First-principles data

| compound | case | functional | remark | energy as two hydroxyls less that as the whole molecule [eV] |
|---|---|---|---|---|
| water molecule taken up intact or as two OH groups by a loosely packed amorphous InGaZnO4 network of density 4.75 g/cm³ | at a site beside a void where it rests at charge 0 as two hydroxyls, with O bonded to Zn at 2.03 Å, Zn at 2.07 Å, In at 2.20 Å, and O bonded to Zn at 1.95 Å, In at 2.19 Å | r2SCAN meta-GGA | a learned potential made the glass; not checked against measurements, and a related check on crystals missed; one site in one model; includes a lasting rearrangement of the glass | -0.28 |
| water molecule taken up intact or as two OH groups by an amorphous oxide of indium, gallium and zinc in the atomic ratio 1:3:2 | at a site beside a void where it rests at charge 0 as two hydroxyls, with O bonded to Ga at 1.91 Å, Zn at 2.05 Å, and O bonded to Zn at 2.03 Å, Zn at 2.06 Å, In at 2.17 Å | HISS | a learned potential made the glass; not checked against measurements, and a related check on crystals missed; one site in one model; includes a lasting rearrangement of the glass | -1.50 |
| water molecule taken up intact or as two OH groups by an amorphous oxide of indium, gallium and zinc in the atomic ratio 2:1:2 | at a site beside a void where it rests at charge 0 as two hydroxyls, with O bonded to Ga at 2.10 Å, Zn at 2.19 Å, In at 2.28 Å, and O bonded to Ga at 1.92 Å, Zn at 2.20 Å, In at 2.22 Å | DD-PBE0 | a learned potential made the glass; not checked against measurements, and a related check on crystals missed; one site in one model | 0.06 |
| water molecule taken up intact or as two OH groups by an amorphous oxide of indium, gallium and zinc in the atomic ratio 2:1:1 | at a site beside a void where it rests at charge 0 as two hydroxyls, with O bonded to Ga at 1.86 Å, Zn at 1.95 Å, and O bonded to Ga at 2.03 Å, Zn at 2.05 Å, In at 2.21 Å | DD-PBE0 | a learned potential made the glass; not checked against measurements, and a related check on crystals missed; one site in one model | -0.66 |
| water molecule taken up intact or as two OH groups by an amorphous oxide of indium, gallium and zinc in the atomic ratio 1:4:1 | at a site beside a void where it rests at charge 0 as two hydroxyls, with O bonded to Ga at 2.01 Å, In at 2.11 Å, and O bonded to Ga at 1.93 Å, In at 2.33 Å | HSE06 hybrid DFT | a learned potential made the glass; not checked against measurements, and a related check on crystals missed; one site in one model | -0.67 |
| water molecule taken up intact or as two OH groups by an amorphous oxide of indium, gallium and zinc in the atomic ratio 3:2:1 | at a site beside a void where it rests at charge 0 as two hydroxyls, with O bonded to Ga at 1.92 Å, In at 2.19 Å, In at 2.40 Å, and O bonded to In at 2.07 Å, In at 2.13 Å | HSE06 (relaxed in HSE06) | a learned potential made the glass; not checked against measurements, and a related check on crystals missed; one site in one model | -0.54 |
| one added water molecule (whole or as two hydroxyls) in amorphous In-Zn oxide (In:Zn = 1:2) | at a site beside a void where it rests at charge 0 as two hydroxyls, with O bonded to Zn at 2.02 Å, In at 2.15 Å, In at 2.26 Å, and O bonded to Zn at 2.01 Å, Zn at 2.04 Å, In at 2.16 Å | HSE06 (relaxed in HSE06) | a learned potential made the glass; not checked against measurements, and a related check on crystals missed; one site in one model | -0.67 |
| one added water molecule (whole or as two hydroxyls) in amorphous In-Ga oxide (In:Ga = 3:1) | at a site beside a void where it rests at charge 0 as two hydroxyls, with O bonded to Ga at 1.94 Å, In at 2.18 Å, and O bonded to In at 2.21 Å, In at 2.23 Å | HSE06 (relaxed in HSE06) | a learned potential made the glass; not checked against measurements, and a related check on crystals missed; one site in one model | -1.02 |
| one added water molecule (whole or as two hydroxyls) in amorphous In-Ga oxide (In:Ga = 2:1) | at a site beside a void where it rests at charge 0 as two hydroxyls, with O bonded to Ga at 1.91 Å, In at 2.25 Å, and O bonded to In at 2.09 Å, In at 2.13 Å | HISS | a learned potential made the glass; not checked against measurements, and a related check on crystals missed; one site in one model | -0.85 |
| water molecule taken up intact or as two OH groups by an amorphous oxide of indium, gallium and zinc in the atomic ratio 2:1:3 | at a site beside a void where it rests at charge 0 as two hydroxyls, with O bonded to Zn at 2.01 Å, In at 2.18 Å, In at 2.30 Å, and O bonded to Zn at 1.92 Å, In at 2.13 Å | r2SCAN meta-GGA | a learned potential made the glass; not checked against measurements, and a related check on crystals missed; one site in one model | -0.80 |
| water molecule taken up intact or as two OH groups by an amorphous oxide of indium, gallium and zinc in the atomic ratio 1:1:4 | at a site beside a void where it rests at charge 0 as two hydroxyls, with O bonded to Zn at 2.11 Å, In at 2.26 Å, and O bonded to Zn at 1.97 Å, Zn at 2.08 Å, Zn at 2.18 Å | r2SCAN meta-GGA | a learned potential made the glass; not checked against measurements, and a related check on crystals missed; one site in one model; includes a lasting rearrangement of the glass | -0.49 |
| one H2O molecule incorporated in a-In2O3 (intact or as two OH groups) | sites beside voids, averaged | r2SCAN meta-GGA | a learned potential made the glass; not checked against measurements, and a related check on crystals missed | -0.68 |
| one added water molecule (whole or as two hydroxyls) in amorphous Ga-Zn oxide (Ga:Zn = 1:2) | at a site beside a void where it rests at charge 0 as two hydroxyls, with O bonded to Ga at 1.92 Å, Zn at 2.13 Å, Zn at 2.16 Å, and O bonded to Ga at 1.86 Å, Zn at 2.16 Å | DD-PBE0 | a learned potential made the glass; not checked against measurements, and a related check on crystals missed; one site in one model | -0.14 |
| one added water molecule (whole or as two hydroxyls) in amorphous Ga-Zn oxide (Ga:Zn = 1:5) | at a site beside a void where it rests at charge 0 as two hydroxyls, with O bonded to Ga at 1.90 Å, Zn at 2.01 Å, Zn at 2.10 Å, and O bonded to Zn at 1.95 Å, Zn at 2.06 Å | HISS | a learned potential made the glass; not checked against measurements, and a related check on crystals missed; one site in one model; includes a lasting rearrangement of the glass | -0.56 |
| water molecule taken up intact or as two OH groups by an amorphous oxide of indium, gallium and zinc in the atomic ratio 1:2:1 | at a site beside a void where it rests at charge 0 as two hydroxyls, with O bonded to Ga at 1.88 Å, Ga at 1.90 Å, and O bonded to Ga at 1.98 Å, Ga at 2.00 Å | HSE06 hybrid DFT | a learned potential made the glass; not checked against measurements, and a related check on crystals missed; one site in one model | -0.56 |
| one added water molecule (whole or as two hydroxyls) in amorphous In-Zn oxide (In:Zn = 1:3) | sites beside voids, averaged | HSE06 hybrid DFT | a learned potential made the glass; not checked against measurements, and a related check on crystals missed; the sites that gave a value needn't be typical | -0.43 |
| water molecule taken up intact or as two OH groups by an amorphous oxide of indium, gallium and zinc in the atomic ratio 5:1:3 | at a site beside a void where it rests at charge 0 as two hydroxyls, with O bonded to Zn at 2.06 Å, In at 2.23 Å, In at 2.24 Å, and O bonded to Zn at 2.08 Å, In at 2.15 Å, In at 2.51 Å | DD-PBE0 | a learned potential made the glass; not checked against measurements, and a related check on crystals missed; one site in one model | -0.31 |
| water molecule taken up intact or as two OH groups by an amorphous oxide of indium, gallium and zinc in the atomic ratio 3:1:1 | at a site beside a void where it rests at charge 0 as two hydroxyls, with O bonded to Zn at 2.05 Å, In at 2.10 Å, In at 2.53 Å, and O bonded to In at 2.19 Å, In at 2.22 Å, In at 2.33 Å | DD-PBE0 | a learned potential made the glass; not checked against measurements, and a related check on crystals missed; one site in one model | -0.59 |
| water molecule taken up intact or as two OH groups by an amorphous oxide of indium, gallium and zinc in the atomic ratio 4:2:3 | at a site beside a void where it rests at charge 0 as two hydroxyls, with O bonded to In at 2.21 Å, In at 2.24 Å, Zn at 2.44 Å, and O bonded to In at 2.17 Å, In at 2.21 Å | HISS | a learned potential made the glass; not checked against measurements, and a related check on crystals missed; one site in one model | -0.31 |
| one added water molecule (whole or as two hydroxyls) in amorphous In-Ga oxide (In:Ga = 1:1) | at a site beside a void where it rests at charge 0 as two hydroxyls, with O bonded to Ga at 1.87 Å, In at 2.08 Å, and O bonded to Ga at 2.03 Å, In at 2.17 Å | HSE06 (relaxed in HSE06) | a learned potential made the glass; not checked against measurements, and a related check on crystals missed; one site in one model | -0.30 |
| water molecule taken up intact or as two OH groups by an amorphous oxide of indium, gallium and zinc in the atomic ratio 5:1:6 | at a site beside a void where it rests at charge 0 as two hydroxyls, with O bonded to Zn at 2.06 Å, In at 2.23 Å, In at 2.42 Å, and O bonded to Zn at 1.93 Å, Zn at 1.98 Å, Zn at 2.13 Å | r2SCAN meta-GGA | a learned potential made the glass; not checked against measurements, and a related check on crystals missed; one site in one model | -1.04 |
| water molecule taken up intact or as two OH groups by an amorphous oxide of indium, gallium and zinc in the atomic ratio 1:3:6 | at a site beside a void where it rests at charge 0 as two hydroxyls, with O bonded to Zn at 2.01 Å, Zn at 2.22 Å, In at 2.28 Å, and O bonded to Ga at 2.06 Å, In at 2.17 Å, In at 2.20 Å | DD-PBE0 | a learned potential made the glass; not checked against measurements, and a related check on crystals missed; one site in one model | -0.60 |
| one added water molecule (whole or as two hydroxyls) in amorphous In-Zn oxide (In:Zn = 1:1) | at a site beside a void where it rests at charge 0 as two hydroxyls, with O bonded to Zn at 1.99 Å, Zn at 2.12 Å, Zn at 2.47 Å, and O bonded to Zn at 2.02 Å, In at 2.22 Å, Zn at 2.36 Å | HSE06 hybrid DFT | a learned potential made the glass; not checked against measurements, and a related check on crystals missed; one site in one model | -0.84 |
| one added water molecule (whole or as two hydroxyls) in amorphous In-Ga-Zn oxide (In:Ga:Zn = 3:1:2) | at a site beside a void where it rests at charge 0 as two hydroxyls, with O bonded to Zn at 2.06 Å, In at 2.14 Å, and O bonded to Ga at 1.96 Å, In at 2.34 Å | r2SCAN meta-GGA | a learned potential made the glass; not checked against measurements, and a related check on crystals missed; one site in one model | -0.15 |
| one added water molecule (whole or as two hydroxyls) in amorphous In-Zn oxide (In:Zn = 5:1) | at a site beside a void where it rests at charge 0 as two hydroxyls, with O bonded to Zn at 2.01 Å, Zn at 2.06 Å, In at 2.16 Å, and O bonded to In at 2.25 Å, In at 2.27 Å, In at 2.28 Å | HSE06 (relaxed in HSE06) | a learned potential made the glass; not checked against measurements, and a related check on crystals missed; one site in one model; includes a lasting rearrangement of the glass | -0.56 |
| water molecule taken up intact or as two OH groups by an amorphous oxide of indium, gallium and zinc in the atomic ratio 2:3:1 | sites beside voids, averaged | HISS | a learned potential made the glass; not checked against measurements, and a related check on crystals missed | -0.65 |
| one added water molecule (whole or as two hydroxyls) in amorphous In-Ga-Zn oxide (In:Ga:Zn = 1:1:2) | mean over sites beside voids | HISS | a learned potential made the glass; not checked against measurements, and a related check on crystals missed | -0.63 |
| one added water molecule (whole or as two hydroxyls) in amorphous In-Zn oxide (In:Zn = 2:1) | at a site beside a void where it rests at charge 0 as two hydroxyls, with O bonded to Zn at 1.94 Å, In at 2.18 Å, Zn at 2.23 Å, and O bonded to Zn at 2.20 Å, In at 2.20 Å, In at 2.21 Å | HSE06 hybrid DFT | a learned potential made the glass; not checked against measurements, and a related check on crystals missed; one site in one model | -0.44 |
| one added water molecule (whole or as two hydroxyls) in amorphous Ga-Zn oxide (Ga:Zn = 2:1) | at a site beside a void where it rests at charge 0 as a whole molecule, with O bonded to Zn at 2.14 Å | r2SCAN meta-GGA | a learned potential made the glass; not checked against measurements, and a related check on crystals missed; one site in one model; includes a lasting rearrangement of the glass | 0.06 |
| one added water molecule (whole or as two hydroxyls) in amorphous In-Ga oxide (In:Ga = 1:2) | at a site beside a void where it rests at charge 0 as two hydroxyls, with O bonded to Ga at 1.86 Å, Ga at 2.09 Å, and O bonded to Ga at 1.89 Å, Ga at 2.07 Å | r2SCAN meta-GGA | a learned potential made the glass; not checked against measurements, and a related check on crystals missed; one site in one model; includes a lasting rearrangement of the glass | -0.81 |
| water molecule taken up intact or as two OH groups by an amorphous oxide of indium, gallium and zinc in the atomic ratio 10:1:1 | at a site beside a void where it rests at charge 0 as two hydroxyls, with O bonded to In at 2.15 Å, In at 2.17 Å, and O bonded to In at 2.22 Å, In at 2.23 Å, In at 2.25 Å | r2SCAN meta-GGA | a learned potential made the glass; not checked against measurements, and a related check on crystals missed; one site in one model | -1.10 |